Relaxed structures from a DFT study of these cases:
- C on O's site with added H near the interface of amorphous HfO2 on amorphous InGa3Zn2O8
- C on O's site near the interface of amorphous HfO2 on amorphous InGa3Zn2O8

They can include metastable forms and reference structures, such as a clean host or a free molecule. Learned potentials proposed many of the starting structures, and made any amorphous part.

A periodic cell (CGa30HHf40In10O159Zn20, net moment 1 μB), relaxed in r2SCAN:
261
Lattice="11 0 0 0 11 0 0 0 25.96" pbc="T T T"
O 6.285 8.4 0.013
Ga 0.872 4.839 0.201
O 0.621 1.316 0.344
Ga 1.839 9.364 0.567
O 4.314 10.987 0.647
O 4.531 5.74 0.742
O 10.307 5.849 0.944
O 0.483 8.13 0.851
O 3.469 8.461 0.927
Zn 4.817 1.888 0.96
In 9.752 2.437 1.065
O 7.751 9.953 1.297
Zn 7.327 0.847 1.689
O 1.852 5.535 1.676
O 7.187 5.858 1.712
Zn 7.11 7.983 1.767
In 9.841 9.811 1.797
O 1.105 10.401 1.947
Ga 1.427 1.306 2.089
O 3.175 2.033 2.093
O 6.278 2.621 2.147
Zn 5.714 4.555 2.071
Ga 4.508 9.782 2.088
O 0.61 3.067 2.297
Ga 0.558 6.816 2.268
O 9.046 7.769 2.329
O 9.378 0.866 2.454
Ga 8.918 5.669 2.511
In 3.499 6.745 2.539
Zn 2.607 3.822 2.642
O 8.993 3.774 2.554
O 5.825 0.048 2.924
O 5.244 8.082 2.881
O 1.777 7.923 3.114
O 4.208 4.836 3.342
O 3.399 10.254 3.491
Zn 4.157 1.088 3.637
Zn 7.659 2.866 3.618
O 10.642 5.843 3.566
Ga 0.074 4.048 3.808
Ga 1.57 9.722 3.752
O 10.379 9.646 3.935
O 1.21 0.854 4.047
O 8.212 6.087 4.295
Ga 6.82 10.685 4.405
In 10.135 0.783 4.511
In 9.178 7.95 4.487
O 1.802 3.992 4.609
O 7.227 8.929 4.645
Ga 5.626 7.945 4.69
O 8.063 1.013 4.878
O 3.249 6.646 4.898
O 3.865 2.377 4.974
O 10.138 2.983 4.985
O 6.776 3.551 5.142
Ga 3.403 4.819 5.13
Ga 7.245 5.234 5.551
O 1.629 9.266 5.579
O 5.871 6.438 5.666
In 2.047 1.708 5.835
O 5.924 0.265 5.891
Zn 5.224 2.927 6.136
Ga 2.727 7.915 6.055
O 4.561 8.659 6.172
O 10.649 0.306 6.54
O 9.717 7.948 6.486
Ga 7.499 1.147 6.709
Zn 0.044 9.364 6.682
Ga 10.299 3.448 6.75
O 4.071 4.462 6.85
Ga 4.657 10.417 6.918
C 2.956 0.254 7.188
O 10.452 5.204 7.226
O 0.942 2.809 7.285
O 7.878 5.198 7.306
Zn 5.593 7.282 7.359
O 6.261 2.247 7.619
O 9.001 2.333 7.564
Ga 9.077 6.633 7.615
O 1.97 7.441 7.682
O 8.216 10.803 7.854
Ga 9.888 0.569 8.215
Zn 0.879 5.883 8.204
O 7.352 7.619 8.216
H 3.664 2.389 8.299
O 5.705 10.217 8.457
In 7.584 3.604 8.695
Ga 4.104 4.792 8.72
O 0.3 9.867 8.682
Ga 2.143 10.469 8.742
O 4.478 6.752 8.844
Ga 7.39 9.383 8.826
Zn 5.763 1.11 9.129
Zn 1.33 2.593 9.061
O 3.484 2.954 9.067
O 10.141 6.896 9.211
Ga 2.748 7.458 9.415
O 5.86 4.628 9.529
O 2.333 5.492 9.555
O 3.281 9.236 9.63
O 1.856 0.823 9.976
O 9.917 1.027 10.046
Ga 10.658 8.688 9.997
O 7.177 2.006 10.126
In 6.264 6.642 10.145
O 8.88 9.339 10.13
O 8.774 4.166 10.444
O 6.351 8.841 10.476
O 4.749 0.649 10.64
O 1.239 7.794 10.599
Ga 9.494 5.868 10.676
Ga 4.733 9.811 10.678
O 1.039 3.182 10.8
Ga 8.338 0.895 11.032
In 3.275 1.969 11.138
Zn 0.464 0.389 11.182
O 8.076 6.858 11.166
Ga 1.8 4.853 11.379
Zn 7.239 3.439 11.605
O 3.499 4.008 11.578
O 10.914 5.333 11.696
Ga 7.882 8.8 11.679
O 5.047 6.654 11.85
O 0.025 9.588 11.866
In 10.261 3.121 12.063
O 7.654 10.677 12.226
O 4.483 9.353 12.415
O 8.375 2.074 12.518
Ga 4.689 5.019 12.478
Ga 1.093 8.035 12.483
O 2.069 6.312 12.786
O 2.857 0.966 12.909
O 0.01 1.27 12.867
O 6.161 4.057 12.97
Zn 5.658 8.013 13.188
O 1.275 3.733 13.35
O 10.56 7.415 13.428
O 7.556 8.235 13.378
Zn 10.344 10.372 13.493
Zn 3.424 10.219 13.646
O 9.676 4.189 13.813
Hf 0.21 5.522 13.871
O 2.088 8.604 14.039
Hf 7.406 0.782 14.104
Hf 1.616 1.968 14.097
O 4.237 5.224 14.318
Zn 8.9 7.479 14.535
O 5.743 2.003 14.735
Hf 3.153 6.92 14.69
O 8.889 10.642 14.76
O 4.901 7.914 14.971
Hf 5.641 3.989 15.057
O 0.469 10.694 15.071
O 8.496 2.114 15.333
O 1.633 5.68 15.347
O 6.097 10.589 15.265
O 3.099 2.494 15.489
O 3.242 10.603 15.524
O 7.256 5.025 15.579
O 10.036 5.938 15.618
O 0.496 2.091 15.785
Hf 9.071 4.088 15.801
Hf 9.951 0.822 16.108
Hf 4.602 0.954 16.129
O 7.936 7.86 16.162
Hf 1.546 9.428 16.171
Hf 6.15 8.841 16.423
O 2.697 7.659 16.594
O 10.974 8.082 16.722
O 5.362 3.945 17.049
O 10.939 4.077 17.02
Hf 0.656 6.175 17.071
Hf 1.842 2.968 17.159
O 10.089 10.365 17.514
O 5.96 1.2 17.612
O 5.464 7.179 17.561
O 8.416 4.261 17.719
Hf 6.825 5.614 17.807
Hf 9.118 8.474 17.752
O 3.492 1.835 17.884
O 9.53 1.82 17.878
O 4.907 9.721 17.881
O 7.464 9.67 17.906
O 2.122 10.076 17.908
O 2.163 4.815 18.001
Hf 3.671 8.072 18.433
O 1.049 1.778 18.589
O 8.22 6.828 18.688
Hf 5.273 2.824 18.809
Hf 10.053 3.635 18.888
O 10.739 5.745 18.894
O 1.651 7.504 18.99
Hf 6.411 10.932 19.218
Hf 10.075 0.411 19.256
Hf 2.674 0.479 19.328
O 6.075 4.751 19.429
O 10.127 8.416 19.548
O 3.831 6.437 19.667
O 6.921 2.084 19.792
Hf 1.78 5.614 19.919
O 4.632 0.922 19.987
O 3.266 9.411 20.089
O 8.361 10.795 20.111
O 0.772 10.776 20.192
O 0.725 3.895 20.315
O 8.858 4.515 20.264
O 4.178 3.43 20.432
Hf 9.457 6.489 20.447
O 9.85 2.077 20.458
Hf 0.96 8.757 20.515
O 6.138 9.734 20.921
O 2.369 1.59 21.134
Hf 4.742 5.313 21.179
Hf 7.615 3.248 21.277
O 0.408 6.773 21.267
O 8.048 7.675 21.314
Hf 0.561 2.279 21.514
O 2.659 5.576 21.744
Hf 8.102 9.619 21.801
Hf 4.374 9.034 21.868
O 10.267 9.448 21.929
Hf 4.211 2.002 22.005
O 6.643 4.894 21.982
O 5.293 7.168 22.009
O 2.287 8.426 22.141
O 6.229 2.134 22.495
O 9.137 5.721 22.481
O 4.237 10.954 22.518
O 8.708 2.801 22.928
O 4.248 3.969 22.904
Hf 7.234 6.672 22.95
O 0.486 3.468 23.108
Hf 1.641 6.751 23.077
O 0.439 0.926 23.219
O 7.18 8.711 23.475
O 8.672 10.759 23.471
Hf 10.669 10.144 23.731
Hf 9.675 4.365 23.851
O 3.183 1.711 24.015
O 0.351 8.2 23.967
O 4.285 8.91 24.017
Hf 7.118 2.204 24.39
O 3.11 6.356 24.41
O 0.318 5.785 24.506
O 5.799 5.964 24.468
Hf 1.28 2.176 24.649
Hf 3.936 10.85 24.556
O 6.091 0.316 24.681
O 8.466 6.629 24.746
Hf 4.149 4.483 24.789
O 8.041 3.948 25.035
O 1.945 10.285 24.956
Hf 7.508 9.948 25.131
O 5.447 3.012 25.396
Hf 10.202 7.354 25.387
Hf 4.634 7.451 25.38
O 10.683 3.498 25.505
O 2.335 3.822 25.473
O 9.61 9.418 25.473
Zn 7.214 5.492 25.808
O 8.229 1.298 25.871

A periodic cell (CGa30HHf40In10O159Zn20, net moment 1 μB), relaxed in r2SCAN:
261
Lattice="11 0 0 0 11 0 0 0 25.96" pbc="T T T"
O 6.282 8.388 0.032
Ga 0.885 4.83 0.188
O 0.642 1.307 0.36
Ga 1.846 9.353 0.566
O 4.32 10.983 0.659
O 4.547 5.732 0.761
O 0.47 8.134 0.857
O 3.476 8.446 0.919
Zn 4.84 1.878 0.995
O 10.311 5.836 0.953
In 9.782 2.417 1.086
O 7.765 9.944 1.3
Zn 7.346 0.832 1.683
O 1.864 5.533 1.659
O 7.211 5.816 1.72
Zn 7.113 7.973 1.783
In 9.855 9.791 1.793
O 1.13 10.384 1.955
Ga 1.461 1.286 2.086
O 3.209 2.022 2.149
O 6.336 2.629 2.129
Zn 5.722 4.551 2.09
Ga 4.538 9.761 2.076
O 0.663 3.064 2.302
Ga 0.565 6.803 2.258
O 9.038 7.755 2.342
O 9.399 0.85 2.47
Ga 8.926 5.679 2.528
In 3.515 6.756 2.511
Zn 2.626 3.84 2.623
O 9.1 3.761 2.681
O 5.835 0.047 2.933
O 5.27 8.071 2.881
O 1.781 7.898 3.103
O 4.216 4.843 3.366
O 3.419 10.174 3.49
Zn 7.647 2.836 3.629
O 10.661 5.858 3.58
Zn 4.129 0.989 3.693
Ga 10.998 4.045 3.751
Ga 1.587 9.681 3.756
O 10.393 9.618 3.932
O 1.217 0.838 4.025
O 8.234 6.068 4.312
Ga 6.844 10.677 4.406
In 10.136 0.718 4.534
In 9.178 7.938 4.505
O 1.852 4.069 4.597
O 7.227 8.914 4.64
Ga 5.601 7.946 4.712
O 8.072 1.033 4.89
O 3.316 6.756 4.882
O 3.833 2.147 5.12
O 10.386 2.903 5.067
O 6.693 3.577 5.082
Ga 3.453 4.956 5.151
In 1.843 2.099 5.596
Ga 7.24 5.219 5.551
O 1.642 9.276 5.59
O 5.87 6.426 5.666
O 5.96 0.215 5.907
Ga 2.752 7.955 6.108
Zn 5.176 2.95 6.166
O 4.595 8.652 6.242
O 9.744 7.94 6.49
O 10.701 0.308 6.555
Ga 7.49 1.104 6.747
Zn 0.061 9.36 6.704
Ga 10.342 3.447 6.839
O 4.049 4.478 6.847
Ga 4.742 10.386 6.989
O 10.477 5.207 7.248
O 0.998 2.784 7.346
O 7.897 5.195 7.293
C 3.077 0.24 7.369
Zn 5.608 7.202 7.392
H 3.188 1.321 7.489
O 6.306 2.281 7.574
O 9.04 2.325 7.58
Ga 9.075 6.648 7.631
O 1.993 7.44 7.708
O 8.273 10.762 7.815
Ga 9.914 0.573 8.229
O 7.363 7.638 8.21
Zn 0.878 5.892 8.271
O 5.747 10.331 8.542
In 7.63 3.598 8.696
O 0.31 9.86 8.699
Ga 4.139 4.649 8.795
Ga 7.393 9.409 8.845
Ga 2.134 10.416 8.831
O 4.495 6.66 8.867
Zn 5.472 1.41 9.133
Zn 1.69 2.612 9.059
O 3.706 2.849 9.15
O 10.152 6.901 9.222
Ga 2.792 7.41 9.445
O 5.946 4.616 9.582
O 2.325 5.469 9.591
O 3.347 9.194 9.605
O 1.904 0.783 10.043
Ga 10.666 8.696 10.031
O 9.876 1.015 10.057
O 7.126 2.033 10.1
O 8.884 9.33 10.138
In 6.272 6.636 10.178
O 8.81 4.16 10.452
O 6.362 8.818 10.484
O 1.266 7.814 10.608
Ga 9.506 5.871 10.688
Ga 4.778 9.839 10.67
O 4.823 0.66 10.753
O 1.037 3.178 10.762
Ga 8.266 0.911 11.01
Zn 0.442 0.442 11.183
In 3.333 1.985 11.189
O 8.091 6.855 11.187
Ga 1.794 4.817 11.406
Zn 7.187 3.452 11.565
O 3.495 4.024 11.67
O 10.924 5.346 11.71
Ga 7.89 8.8 11.688
O 5.039 6.675 11.868
O 0.038 9.603 11.869
In 10.235 3.132 12.023
O 7.644 10.676 12.222
O 4.456 9.349 12.399
O 8.332 2.087 12.503
Ga 4.692 5.051 12.518
Ga 1.105 8.046 12.496
O 2.073 6.333 12.817
O 2.848 0.983 12.948
O 10.982 1.295 12.876
O 6.186 4.102 12.982
Zn 5.647 8.048 13.192
O 1.276 3.755 13.339
O 10.56 7.428 13.435
O 7.548 8.243 13.388
Zn 10.341 10.386 13.487
Zn 3.425 10.233 13.644
O 9.688 4.183 13.819
Hf 0.211 5.532 13.876
Hf 7.399 0.797 14.089
Hf 1.586 1.99 14.094
O 2.083 8.621 14.066
O 4.256 5.239 14.364
Zn 8.899 7.486 14.533
O 5.729 2.015 14.72
Hf 3.151 6.925 14.702
O 8.883 10.654 14.749
O 4.896 7.934 14.98
Hf 5.677 4.003 15.054
O 0.466 10.709 15.077
O 8.481 2.123 15.335
O 6.094 10.602 15.27
O 1.635 5.676 15.36
O 3.069 2.487 15.504
O 3.256 10.597 15.538
O 7.281 5.042 15.598
O 10.044 5.942 15.628
O 0.466 2.112 15.787
Hf 9.091 4.087 15.804
Hf 9.938 0.825 16.105
Hf 4.595 0.972 16.119
O 7.938 7.866 16.165
Hf 1.55 9.438 16.165
Hf 6.151 8.85 16.42
O 2.691 7.656 16.608
O 10.978 8.089 16.729
O 5.381 3.938 17.048
O 10.945 4.086 17.038
Hf 0.665 6.184 17.077
Hf 1.835 2.968 17.164
O 10.088 10.367 17.514
O 5.951 1.197 17.613
O 5.468 7.177 17.561
O 8.425 4.26 17.73
Hf 6.834 5.616 17.805
Hf 9.122 8.475 17.751
O 3.49 1.841 17.896
O 9.526 1.821 17.883
O 4.919 9.71 17.907
O 7.472 9.676 17.905
O 2.127 10.072 17.916
O 2.171 4.81 18.014
Hf 3.677 8.069 18.434
O 1.043 1.772 18.599
O 8.229 6.828 18.693
Hf 5.275 2.824 18.805
Hf 10.052 3.634 18.894
O 10.748 5.743 18.908
O 1.655 7.499 19
Hf 6.408 10.923 19.211
Hf 10.075 0.411 19.254
Hf 2.676 0.474 19.327
O 6.075 4.753 19.43
O 10.133 8.414 19.553
O 3.838 6.439 19.676
O 6.921 2.082 19.794
Hf 1.785 5.607 19.923
O 4.635 0.916 19.995
O 3.265 9.407 20.099
O 8.362 10.791 20.117
O 0.77 10.776 20.203
O 0.73 3.889 20.331
O 8.864 4.516 20.28
O 4.184 3.424 20.435
O 9.846 2.074 20.463
Hf 9.465 6.488 20.45
Hf 0.966 8.754 20.515
O 6.14 9.721 20.918
O 2.377 1.577 21.144
Hf 4.752 5.306 21.173
Hf 7.624 3.234 21.278
O 0.413 6.771 21.279
O 8.051 7.665 21.323
Hf 0.567 2.264 21.509
O 2.668 5.568 21.75
Hf 8.098 9.612 21.798
Hf 4.38 9.026 21.867
O 10.263 9.436 21.934
Hf 4.224 1.989 21.997
O 6.651 4.884 21.985
O 5.296 7.158 22.02
O 2.294 8.421 22.15
O 6.24 2.124 22.508
O 9.144 5.716 22.507
O 4.257 10.944 22.528
O 8.72 2.779 22.93
O 4.256 3.953 22.907
Hf 7.237 6.66 22.954
O 0.502 3.446 23.116
Hf 1.649 6.745 23.075
O 0.441 0.911 23.226
O 7.161 8.705 23.473
O 8.668 10.745 23.475
Hf 10.666 10.132 23.727
Hf 9.692 4.336 23.842
O 3.194 1.699 24.02
O 0.36 8.193 23.976
O 4.288 8.902 24.023
Hf 7.13 2.197 24.399
O 3.111 6.336 24.422
O 0.321 5.772 24.509
O 5.801 5.945 24.475
Hf 1.294 2.154 24.649
Hf 3.951 10.844 24.562
O 6.111 0.307 24.706
Hf 4.16 4.461 24.785
O 8.448 6.668 24.767
O 8.048 3.955 25.022
O 1.961 10.285 24.964
Hf 7.512 9.918 25.128
O 5.454 2.997 25.41
Hf 10.204 7.341 25.385
Hf 4.639 7.436 25.369
O 10.689 3.484 25.518
O 2.346 3.802 25.48
O 9.614 9.411 25.473
Zn 7.224 5.49 25.81
O 8.258 1.319 25.889

A periodic cell (CGa30HHf40In10O159Zn20, net moment 1 μB), relaxed in r2SCAN:
261
Lattice="11 0 0 0 11 0 0 0 25.96" pbc="T T T"
O 6.276 8.378 0.016
Ga 0.869 4.826 0.194
O 0.636 1.319 0.37
Ga 1.817 9.348 0.549
O 4.518 5.725 0.742
O 4.275 10.974 0.659
O 0.503 8.074 0.833
O 10.28 5.817 0.95
O 3.445 8.437 0.915
Zn 4.778 1.871 0.985
In 9.74 2.425 1.081
O 7.707 9.943 1.317
Zn 7.29 0.837 1.69
O 1.836 5.507 1.677
O 7.185 5.846 1.708
Zn 7.09 7.957 1.784
In 9.808 9.787 1.804
O 1.065 10.364 1.938
Ga 1.415 1.289 2.11
O 6.232 2.607 2.132
Zn 5.71 4.559 2.075
Ga 4.505 9.754 2.083
O 3.172 2.012 2.185
Ga 0.51 6.772 2.263
O 9.046 7.763 2.329
O 9.362 0.832 2.441
O 0.602 3.039 2.358
Ga 8.901 5.59 2.522
In 3.472 6.754 2.478
O 8.91 3.703 2.557
Zn 2.637 3.831 2.684
O 5.234 8.062 2.862
O 5.777 0.042 2.965
O 1.709 7.85 3.161
O 4.239 4.877 3.379
O 3.354 10.145 3.477
Zn 7.561 2.836 3.622
O 10.602 5.792 3.563
Zn 4.053 0.974 3.707
Ga 1.513 9.655 3.736
Ga 0.168 4.059 3.873
O 1.175 0.779 4.039
O 10.346 9.624 3.974
O 8.185 6.029 4.284
Ga 6.802 10.639 4.419
In 10.091 0.784 4.469
In 9.104 7.918 4.479
O 1.905 4.197 4.575
O 7.153 8.87 4.638
Ga 5.498 7.884 4.706
O 8.044 1.005 4.881
O 3.44 6.861 4.878
O 10.253 2.958 5.028
O 6.603 3.541 5.092
Ga 3.457 5.026 5.166
O 3.689 1.965 5.261
Ga 7.214 5.174 5.541
O 1.661 9.351 5.613
O 5.895 6.422 5.706
O 5.968 0.201 5.942
In 1.812 1.352 5.974
Ga 2.774 8.016 6.117
Zn 5.083 2.891 6.174
O 4.607 8.668 6.307
O 10.799 0.347 6.525
O 9.742 7.911 6.452
Ga 7.498 1.103 6.741
Zn 0.022 9.334 6.661
Ga 10.386 3.432 6.797
O 4.078 4.504 6.839
Ga 4.8 10.371 7.068
O 1.004 2.727 7.332
O 7.931 5.17 7.264
O 10.512 5.185 7.263
Zn 5.655 7.214 7.412
C 3.182 0.317 7.459
O 6.311 2.284 7.57
O 9.066 2.309 7.562
Ga 9.105 6.62 7.612
O 2.018 7.443 7.694
H 3.474 1.312 7.823
O 8.347 10.739 7.758
Ga 9.944 0.61 8.214
O 7.413 7.625 8.222
Zn 0.907 5.894 8.268
O 5.838 10.344 8.593
In 7.664 3.6 8.679
O 0.337 9.858 8.655
Ga 4.178 4.672 8.78
Ga 7.467 9.399 8.843
Ga 2.146 10.409 8.846
O 4.525 6.667 8.878
Zn 1.692 2.69 9.052
Zn 5.534 1.434 9.159
O 3.712 2.893 9.158
O 10.186 6.911 9.207
Ga 2.823 7.416 9.434
O 5.985 4.624 9.573
O 2.342 5.488 9.593
O 3.399 9.209 9.563
O 1.911 0.8 10.016
O 9.908 1.016 10.047
Ga 10.7 8.704 10.015
O 7.176 2.045 10.098
O 8.924 9.339 10.137
In 6.308 6.634 10.193
O 8.843 4.169 10.44
O 6.402 8.805 10.492
O 1.312 7.852 10.596
O 4.825 0.68 10.739
Ga 9.54 5.879 10.673
Ga 4.835 9.855 10.654
O 1.076 3.186 10.778
Ga 8.308 0.921 11.016
Zn 0.472 0.456 11.185
In 3.332 2.007 11.179
O 8.134 6.861 11.191
Ga 1.822 4.84 11.412
Zn 7.223 3.472 11.563
O 3.512 4.037 11.687
O 10.953 5.36 11.702
Ga 7.924 8.803 11.692
O 5.062 6.684 11.87
O 0.06 9.615 11.859
In 10.26 3.149 12.033
O 7.674 10.682 12.215
O 4.481 9.369 12.379
O 8.353 2.099 12.503
Ga 4.716 5.062 12.524
Ga 1.126 8.061 12.492
O 2.091 6.345 12.813
O 2.845 0.985 12.928
O 10.99 1.303 12.867
O 6.209 4.109 12.978
Zn 5.666 8.067 13.188
O 1.274 3.758 13.349
O 10.579 7.446 13.427
O 7.569 8.25 13.388
Zn 10.354 10.393 13.482
Zn 3.445 10.243 13.629
O 9.688 4.211 13.807
Hf 0.222 5.548 13.873
Hf 7.411 0.805 14.09
Hf 1.596 1.989 14.096
O 2.105 8.634 14.055
O 4.272 5.25 14.366
Zn 8.911 7.488 14.538
O 5.737 2.022 14.713
Hf 3.165 6.937 14.702
O 8.898 10.666 14.746
O 4.906 7.951 14.971
Hf 5.691 4.011 15.052
O 0.482 10.729 15.068
O 8.488 2.135 15.331
O 6.109 10.612 15.27
O 1.641 5.693 15.357
O 3.074 2.494 15.497
O 3.272 10.607 15.524
O 7.287 5.058 15.591
O 10.048 5.961 15.619
O 0.467 2.127 15.783
Hf 9.097 4.102 15.799
Hf 9.945 0.837 16.106
Hf 4.602 0.986 16.115
O 7.941 7.882 16.162
Hf 1.561 9.451 16.157
Hf 6.155 8.86 16.425
O 2.7 7.672 16.603
O 10.985 8.105 16.721
O 5.388 3.936 17.04
O 10.945 4.101 17.029
Hf 0.669 6.2 17.077
Hf 1.836 2.983 17.159
O 10.089 10.378 17.513
O 5.948 1.198 17.615
O 5.467 7.18 17.552
O 8.425 4.266 17.717
Hf 9.124 8.486 17.749
Hf 6.833 5.622 17.805
O 9.521 1.828 17.883
O 3.49 1.854 17.889
O 4.924 9.71 17.917
O 7.474 9.685 17.91
O 2.132 10.095 17.901
O 2.17 4.825 18.01
Hf 3.677 8.073 18.435
O 1.042 1.792 18.589
O 8.225 6.837 18.686
Hf 5.272 2.83 18.805
Hf 10.05 3.641 18.888
O 10.741 5.753 18.899
O 1.649 7.508 18.99
Hf 6.4 10.927 19.219
Hf 10.061 0.416 19.259
Hf 2.664 0.491 19.323
O 6.064 4.761 19.423
O 10.127 8.423 19.55
O 3.831 6.448 19.677
O 6.914 2.086 19.796
Hf 1.776 5.617 19.921
O 4.623 0.923 19.994
O 3.249 9.412 20.095
O 8.352 10.797 20.124
O 0.763 10.78 20.186
O 0.718 3.901 20.325
O 8.848 4.518 20.26
O 4.173 3.43 20.43
Hf 9.456 6.49 20.444
O 9.839 2.083 20.464
Hf 0.96 8.762 20.515
O 6.13 9.729 20.93
O 2.358 1.592 21.141
Hf 4.741 5.309 21.175
Hf 7.622 3.238 21.281
O 0.404 6.778 21.269
O 8.046 7.672 21.319
Hf 0.551 2.284 21.52
O 2.656 5.574 21.747
Hf 8.092 9.615 21.807
Hf 4.363 9.028 21.865
O 10.258 9.455 21.933
Hf 4.208 1.995 21.996
O 6.64 4.884 21.98
O 5.289 7.163 22.018
O 2.278 8.424 22.151
O 6.226 2.122 22.5
O 9.136 5.705 22.477
O 4.226 10.947 22.52
O 8.703 2.791 22.939
O 4.242 3.957 22.9
Hf 7.232 6.66 22.946
O 0.478 3.463 23.121
Hf 1.629 6.745 23.075
O 0.421 0.92 23.225
O 7.179 8.695 23.487
O 8.659 10.747 23.488
Hf 10.655 10.137 23.736
Hf 9.659 4.359 23.863
O 3.17 1.702 24.017
O 0.324 8.187 23.965
O 4.272 8.905 24.018
Hf 7.104 2.188 24.398
O 3.099 6.341 24.41
O 0.311 5.773 24.515
O 5.79 5.945 24.468
Hf 3.923 10.846 24.553
O 6.07 0.297 24.693
Hf 1.271 2.162 24.653
O 8.462 6.592 24.74
Hf 4.141 4.463 24.783
O 1.922 10.279 24.946
O 8.026 3.926 25.046
Hf 7.491 9.934 25.144
O 5.424 2.987 25.4
Hf 10.189 7.338 25.391
Hf 4.628 7.437 25.36
O 10.673 3.48 25.518
O 2.331 3.804 25.479
O 9.596 9.401 25.497
Zn 7.202 5.476 25.808
O 8.213 1.276 25.879
